Calculations on Ta5VPdAu (Pmm2) (m/n superlattice, m = 3, n = 3) with DFT (r2SCAN) yield a magnetic moment per atom of 0.2 μ_B/atom.
Calculations on CoNi (P4/nmm) with mBEEF yield a magnetic moment per atom of 1.3 μ_B/atom. In experiments on CoNi (Fm-3m), the saturation moment per atom is 1.2 μB (extrapolated to 0 K and infinite field, magnetic induction).
Calculations on ScTiGa (P4/nmm) with optPBE-vdW yield a magnetic moment per atom of 0.1 μ_B/atom.
With DFT-PBEsol, we obtain for HfPtCo2Ni2 (P-4m2) (m/n superlattice, m = 4, n = 4) a magnetic moment per atom of 0.5 μ_B/atom.